## YMn₂O₆ (space group P3̄1m)
r2SCAN+U results
remark: metallic, and in good metals electrons carry most of the heat
bulk over shear modulus: 2.83
longitudinal sound speed: 7.12 km/s
transverse sound speed: 3.49 km/s
mean sound speed: 3.92 km/s
Debye temperature: 520 K
minimum lattice thermal conductivity: 1.6 W/(m K)

## ScCoIrB2 (space group I-4m2)
DFT (r2SCAN) results
unscreened plasma energy of free electrons: 5.15 eV
least unscreened plasma energy over polarisations: 4.50 eV
lowest plasmon: 19.76 eV
sunlight absorbed by an opaque piece: 44 %
daylight through a 10 nm film: 22 %
width of hyperbolic range: 0.00 eV

## LaCo₂B₂C (space group I4/mmm)
DFT (r2SCAN) results
mean Bader basin volume (La): 18.1 Å³
mean Bader basin volume (Co): 12.2 Å³
mean Bader basin volume (B): 7.2 Å³
mean Bader basin volume (C): 13.5 Å³

## Li₂VOF₄ (space group Cc)
r2SCAN+U results
electron effective mass: 3.10 electron masses

## CoP₂ (space group P2₁/c)
r2SCAN shifted to the HSE06 gap results
calculated onset above band gap: 0.42 eV
onset of direct absorption at 10 per μm: 1.38 eV
direct absorption at 589 nm: 25 per μm
efficiency of an ideal solar cell 0.5 μm thick by direct absorption: 18.2 %

## Fe2Pd5Au2 (space group C2/m)
DFT (r2SCAN) results
sizes of spin moments (with spin-orbit coupling, Fe): 3.49 μB
sizes of spin moments (with spin-orbit coupling, Pd): 0.25 μB
net spin moment (with spin-orbit coupling): 8.06 μB per formula unit

## TaNi₁₄In (space group P4/mmm)
DFT (r2SCAN) results
magnetisation: 0.42 T
spin polarisation at Fermi level: -76 %

## PtVS₂ (space group R3̄m)
DFT (r2SCAN) results
absorption of a small sphere in water (400 to 700 nm): 18 μm²/μm³
absorption of a small sphere in water (700 to 1350 nm): 5.0 μm²/μm³

## La₃NiAl₃Ge₂ (space group P6̄2m)
DFT (r2SCAN) results
shear modulus: 35.4 GPa
Young's modulus: 91.6 GPa
Poisson ratio: 0.29
density: 5.81 g/cm³
hydrostatic bulk modulus: 72.5 GPa
universal anisotropy index: 2.7

## PdTiO₄ (space group Cmmm)
hybrid DFT (HSE06) results
calculated least direct gap: 1.28 eV
calculated band gap with spin-orbit coupling: 1.28 eV
calculated least direct gap with spin-orbit coupling: 1.31 eV

## MgPt₂Zn₅ (space group Immm)
DFT (r2SCAN) results
volume: 16.2 Å³ per atom

## CaAlSnH (space group P3m1)
r2SCAN shifted to the HSE06 gap results
refractive index at 589 nm (across c): 5.16
refractive index at 589 nm (along c): 4.24